First-principles data

- A15 Mo3Ge in Pm-3n, Rh substituting for Mo, 1 in 24: DFT-r2SCAN DOS within ~0.4 eV of EF 0.534 states/eV per atom
- NiCo2Fe13 in #123, Pd_{Co} (site 1 of 2), 1 in every 4 substituted: r²SCAN+rVV10 DOS within ~0.4 eV of EF 0.504 states/eV per atom, spin polarisation in the vicinity of the Fermi level -46.94 %, net μ_spin per cell 78.97 Bohr magnetons, maximum local spin moment 2.962 Bohr magnetons
- Ga2Co4Mn2C in #139: DFT-HSE06 magnetic moment per atom 1.11 Bohr magnetons per atom
- Au5La in #191, Sc_{La}, 1 in every 6 substituted: DFT-PBEsol substitution energy E_sub 1.20 eV
- Sn3CdO4 in #11: r²SCAN+D3(BJ) calculated largest eigenvalue gap in the neighborhood of the Fermi level 0.258 eV, calculated highest occupied to lowest unoccupied eigenvalue gap 0.258 eV
- Bi2BaF12 in #2, two-dimensional structure, 2L: r²SCAN+D3(BJ) E_vac − E_CBM 7.52 eV
- Cu5Pt4 in #139: DFT-r2SCAN V/N 13.3 Å³ per atom
- GaZn2Y in #194, (10-10) surface, 3.7 Å thick layer: r²SCAN+D3(BJ)-ATM surface energy γ 1.65 J m-2
- ZnLiIrMg in #22: DFT-r2SCAN calculated band gap Eg 0.00 eV
- Ti6TaIn5 in Cmmm: PBEsol+SOC DOS within ~0.4 eV of EF 0.963 states/eV per atom
- MgCdS2 in Cm: DFT-PBEsol V/N 23.6 Å³ per atom
- Ti3TaC4 in #65, neutral V_{Ti} (site 1 of 2), 32-atom simulation cell: DFT-PBEsol DOS within ~0.4 eV of EF 0.269 states/eV per atom
- Ag2Au4Pd5 in #2, (100) surface, 4.8 Å thick layer: DFT-r2SCAN calculated band gap Eg 0.00 eV
- AgAuScY in #216, neutral Sc_{Au}, 32-atom simulation cell: DFT-r2SCAN DOS within ~0.4 eV of EF 0.845 states/eV per atom
- In3Zn2 in #127, (100) surface, 7.2 Å thick layer: DFT-r2SCAN WF 4.22 eV
- Ti2Mg2SrO7 in #44, neutral V_{Ti}, 24-atom simulation cell: DFT-PBEsol (remark: doubtful: the moment doesn't fit the electron count, so bands are partly filled on this k-mesh) calculated largest eigenvalue gap in the neighborhood of the Fermi level 2.161 eV, calculated highest occupied to lowest unoccupied eigenvalue gap 0.000 eV
- Rh8Ta in #139, (110) surface, 11.4 Å thick layer: N12 WF 4.52 eV
- Al2GaN3 in #157: SevenNet-l3i5 (machine-learned potential) V/N 11.0 Å³ per atom
- MgRh5Zn4 in P4/mmm, (110) surface, 6.4 Å film: DFT-r2SCAN mean NN distance 2.556 Å, height difference between the highest and lowest nuclei in the film 4.547 Å, minimum nearest-neighbour distance 2.486 Å
- ordered InGaSe2.5Te0.5 in #1, neutral In_{i}, 30-atom simulation cell: HLE16 calculated highest occupied to lowest unoccupied eigenvalue gap 0.000 eV
- Mg2SiO4 in Fd-3m, Sn substituting for Mg, 1 in 16: DFT-HSE06 calculated largest eigenvalue gap in the neighborhood of the Fermi level 3.060 eV, calculated highest occupied to lowest unoccupied eigenvalue gap 3.038 eV; vs experimental value: undoped Mg2SiO4 (forsterite, Pnma): optical gap = 7.5 eV (single crystal, onset of absorption, possibly excitonic, band gap may be higher, optical transmission)
- ordered Cs0.5K0.5NaTe in #12: DFT-PBEsol a 9.261 Å, lattice parameter b 5.347 Å, c-axis length 8.814 Å
- AlGa2Au3 in #59, (001) surface, 5.2 Å thick layer: MACE-MPA-0 (machine-learned potential) surface energy γ 0.46 J m-2
- Ga2ZrMg in #123, neutral Zr_{Mg}, supercell size: 32 atoms, reference: pure elements: DFT-PBEsol energy of formation 0.16 eV
- ordered BaMg2Sn1.5Ge0.5 in #115, neutral Sn_{i}, supercell size: 30 atoms, reference: pure elements: DFT-PBEsol (remark: doubtful) energy of formation 1.62 eV
- PtCaP in #26: DFT (LDA) (remark: doubtful: it includes the strain energy of another functional's geometry) heat of formation -1.19 eV/atom
- CuLa3 in #62, (100) surface, 7.0 Å thick layer: MACE-MPA-0 (machine-learned potential) surface energy γ 0.70 J m-2
- Cu2Pd3Mg in #164: DFT (LDA) calculated band gap Eg 0.00 eV
- GaZn2Sc3 in #164, neutral N_{i}, supercell size: 36 atoms, reference: pure elements: DFT-r2SCAN energy of formation -1.99 eV
- HfZr4TiN6 in P3m1: DFT-PBEsol DOS within ~0.4 eV of EF 0.346 states/eV per atom
- Ti2VRuO6 in R3, neutral Ti vacancy (site 2 of 2), 40-atom cell, from the pure elements: DFT-r2SCAN energy of formation 3.44 eV
- MgCuMn3O8 in C2/m, V substituting for Mn (site 1 of 2), 1 in 6: DFT-PBEsol (remark: doubtful) a 10.10 Å, lattice parameter b 5.662 Å, c-axis length 5.633 Å, ⟨dNN⟩ (dopant site, 6-fold coordination) 1.923 Å, change in average atomic volume 3.407 %